Calculated properties

Task: estimate the DD-PBE0 on HSE06 geometries result for a Li atom occupying a Mg lattice site complexed with a vacant Mg site in rock-salt magnesium oxide (charge -1, S = 1, approximately C2v symmetry).
Answer: net spin magnetization summed over all Li sites -0.01 electrons, net spin magnetization summed over all Mg sites -0.01 electrons and net spin magnetization summed over all O sites 2.01 electrons